Computed values

Formula & Symmetry & Theory & Result \\
\hline
GaPt$_{6}$Cr & P4/mmm, No. 123 & r²SCAN & 4p orbital population per Ga atom (occupied states) 2.2; centroid of the occupied Ga 4p PDOS (E$_{F}$ = 0) -5.03 eV \\
Zr$_{4}$ScP$_{5}$ & I4/mmm, No. 139 & r²SCAN & 3d orbital population per Sc atom (occupied states) 1.9; centroid of the occupied Sc 3d PDOS (E$_{F}$ = 0) -3.27 eV; 4d orbital population per Zr atom (occupied states) 3.1; 3p orbital population per P atom (occupied states) 3.9; centroid of the occupied P 3p PDOS (E$_{F}$ = 0) -3.98 eV \\
InScLa$_{2}$O$_{6}$ & P2$_{1}$/c, No. 14 & r²SCAN & 5d orbital population per La atom (occupied states) 1.2; occupied La 5d band center relative to the valence band maximum -2.15 eV; 4f orbital population per La atom (occupied states) 0.2; occupied La 4f band center relative to the valence band maximum -1.33 eV; 3d orbital population per Sc atom (occupied states) 1.2; occupied Sc 3d band center relative to the valence band maximum -2.13 eV \\
Ag$_{2}$YLa$_{2}$ & P4/mbm, No. 127 & r²SCAN & 4d orbital population per Ag atom (occupied states) 9.7; centroid of the occupied Ag 4d PDOS (E$_{F}$ = 0) -5.24 eV \\
Au$_{3}$RhMg$_{4}$ & P4/mmm, No. 123 & r²SCAN & 4d orbital population per Rh atom (occupied states) 8.9; centroid of the occupied Rh 4d PDOS (E$_{F}$ = 0) -1.97 eV; 5d orbital population per Au atom (occupied states) 9.8; centroid of the occupied Au 5d PDOS (E$_{F}$ = 0) -5.05 eV \\
NiCoTe$_{2}$O$_{6}$ & C2, No. 5 & r²SCAN+U & 5p orbital population per Te atom (occupied states) 1.9; occupied Te 5p band center relative to the valence band maximum -4.66 eV; 2p orbital population per O atom (occupied states) 5.1; occupied O 2p band center relative to the valence band maximum -3.30 eV \\
SnZnIrRu & F$\bar{4}$3m, No. 216 & r²SCAN & 4d orbital population per Ru atom (occupied states) 7.8; centroid of the occupied Ru 4d PDOS (E$_{F}$ = 0) -1.97 eV; 5d orbital population per Ir atom (occupied states) 8.3; centroid of the occupied Ir 5d PDOS (E$_{F}$ = 0) -2.76 eV; 3d orbital population per Zn atom (occupied states) 10; centroid of the occupied Zn 3d PDOS (E$_{F}$ = 0) -7.20 eV \\
C$_{9}$H$_{11}$NO$_{3}$S & P2$_{1}$/m, No. 11 & r²SCAN+rVV10 & 2p orbital population per N atom (occupied states) 3.7; occupied N 2p band center relative to the valence band maximum -6.36 eV; 3p orbital population per S atom (occupied states) 4.4; occupied S 3p band center relative to the valence band maximum -1.11 eV \\
LuThPd2 & Amm2 & r²SCAN & 5f orbital population per Th atom (occupied states) 0.5; centroid of the occupied Th 5f PDOS (E$_{F}$ = 0) -2.28 eV; 4d orbital population per Pd atom (occupied states) 9.1; centroid of the occupied Pd 4d PDOS (E$_{F}$ = 0) -3.81 eV \\
NiScSi$_{2}$ & Immm, No. 71 & r²SCAN & 3d orbital population per Sc atom (occupied states) 2.0; centroid of the occupied Sc 3d PDOS (E$_{F}$ = 0) -2.52 eV; 3d orbital population per Ni atom (occupied states) 8.9; centroid of the occupied Ni 3d PDOS (E$_{F}$ = 0) -3.02 eV; 3p orbital population per Si atom (occupied states) 3.0; centroid of the occupied Si 3p PDOS (E$_{F}$ = 0) -4.00 eV \\
VSrAsO$_{6}$ & P$\bar{3}$1c, No. 163 & r²SCAN & 2p orbital population per O atom (occupied states) 4.9; occupied O 2p band center relative to the valence band maximum -2.03 eV \\
Al$_{3}$Ir$_{2}$La & P6/mmm, No. 191 & r²SCAN & 5d orbital population per La atom (occupied states) 2.3; centroid of the occupied La 5d PDOS (E$_{F}$ = 0) -2.53 eV; 4f orbital population per La atom (occupied states) 0.2; centroid of the occupied La 4f PDOS (E$_{F}$ = 0) -2.22 eV; 5d orbital population per Ir atom (occupied states) 8.1; centroid of the occupied Ir 5d PDOS (E$_{F}$ = 0) -2.94 eV \\
InRh$_{3}$Sc$_{2}$ & P$\bar{3}$m1, No. 164 & r²SCAN & 5p orbital population per In atom (occupied states) 2.3; centroid of the occupied In 5p PDOS (E$_{F}$ = 0) -3.54 eV \\
CoSmSi$_{2}$ & Cmcm, No. 63 & r²SCAN & 5d orbital population per Sm atom (occupied states) 2.4; centroid of the occupied Sm 5d PDOS (E$_{F}$ = 0) -2.77 eV; 3d orbital population per Co atom (occupied states) 8.1; centroid of the occupied Co 3d PDOS (E$_{F}$ = 0) -1.64 eV; 3p orbital population per Si atom (occupied states) 2.8; centroid of the occupied Si 3p PDOS (E$_{F}$ = 0) -3.37 eV \\
SnHfCrO$_{6}$ & P$\bar{3}$1c, No. 163 & r²SCAN+U & 3d orbital population per Cr atom (occupied states) 3.9; occupied Cr 3d band center relative to the valence band maximum -3.13 eV; 5d orbital population per Hf atom (occupied states) 1.7; occupied Hf 5d band center relative to the valence band maximum -3.81 eV; 5s orbital population per Sn atom (occupied states) 0.6; occupied Sn 5s band center relative to the valence band maximum -7.16 eV \\
GaPt$_{3}$Ba$_{4}$ & Pmm2, No. 25 & r²SCAN & 5p orbital population per Ba atom (occupied states) 6.0; centroid of the occupied Ba 5p PDOS (E$_{F}$ = 0) -13.92 eV; 5d orbital population per Pt atom (occupied states) 9.4; centroid of the occupied Pt 5d PDOS (E$_{F}$ = 0) -2.71 eV; 4s orbital population per Ga atom (occupied states) 1.6; centroid of the occupied Ga 4s PDOS (E$_{F}$ = 0) -6.13 eV \\
K$_{2}$Co$_{3}$V$_{2}$O$_{10}$H$_{2}$ & C2/m, No. 12 & r²SCAN+U & 3p orbital population per K atom (occupied states) 6.0; occupied K 3p band center relative to the valence band maximum -12.15 eV; 3d orbital population per Co atom (occupied states) 7.2; occupied Co 3d band center relative to the valence band maximum -2.44 eV; 3d orbital population per V atom (occupied states) 2.9; occupied V 3d band center relative to the valence band maximum -3.81 eV \\
Ir2SnGe & P21/c & r²SCAN & 4s orbital population per Ge atom (occupied states) 1.4; centroid of the occupied Ge 4s PDOS (E$_{F}$ = 0) -9.57 eV; 4p orbital population per Ge atom (occupied states) 2.7; centroid of the occupied Ge 4p PDOS (E$_{F}$ = 0) -4.38 eV \\
C$_{12}$H$_{12}$O$_{2}$ & P2$_{1}$/c, No. 14 & r²SCAN+rVV10 & 2p orbital population per C atom (occupied states) 2.8; occupied C 2p band center relative to the valence band maximum -5.38 eV; 1s orbital population per H atom (occupied states) 0.7; occupied H 1s band center relative to the valence band maximum -5.96 eV; 2p orbital population per O atom (occupied states) 4.1; occupied O 2p band center relative to the valence band maximum -5.09 eV \\
Zr2RhPt9 & P4/mmm & r²SCAN & 4d orbital population per Zr atom (occupied states) 2.9; centroid of the occupied Zr 4d PDOS (E$_{F}$ = 0) -3.86 eV; 4d orbital population per Rh atom (occupied states) 8.2; centroid of the occupied Rh 4d PDOS (E$_{F}$ = 0) -2.34 eV; 5d orbital population per Pt atom (occupied states) 8.9; centroid of the occupied Pt 5d PDOS (E$_{F}$ = 0) -3.61 eV \\
IrInSn & F-43m & r²SCAN & 5d orbital population per Ir atom (occupied states) 8.3; centroid of the occupied Ir 5d PDOS (E$_{F}$ = 0) -2.59 eV; 5s orbital population per In atom (occupied states) 1.1; centroid of the occupied In 5s PDOS (E$_{F}$ = 0) -6.15 eV; 5p orbital population per In atom (occupied states) 1.9; centroid of the occupied In 5p PDOS (E$_{F}$ = 0) -4.00 eV \\
Pd$_{5}$Se$_{8}$ & F$\bar{4}$3m, No. 216 & r²SCAN & 4d orbital population per Pd atom (occupied states) 8.8; centroid of the occupied Pd 4d PDOS (E$_{F}$ = 0) -3.81 eV; 4p orbital population per Se atom (occupied states) 4.3; centroid of the occupied Se 4p PDOS (E$_{F}$ = 0) -3.50 eV \\
LaAgOS & Pcca & r²SCAN & 4d orbital population per Ag atom (occupied states) 9.8; occupied Ag 4d band center relative to the valence band maximum -3.58 eV; 5d orbital population per La atom (occupied states) 1.3; occupied La 5d band center relative to the valence band maximum -2.85 eV; 4f orbital population per La atom (occupied states) 0.2; occupied La 4f band center relative to the valence band maximum -1.96 eV \\
La$_{2}$SiO$_{4}$CN$_{2}$ & P2$_{1}$/c, No. 14 & r²SCAN & 2p orbital population per C atom (occupied states) 1.9; occupied C 2p band center relative to the valence band maximum -4.41 eV; 2p orbital population per O atom (occupied states) 4.9; occupied O 2p band center relative to the valence band maximum -2.95 eV; 2p orbital population per N atom (occupied states) 3.8; occupied N 2p band center relative to the valence band maximum -2.66 eV \\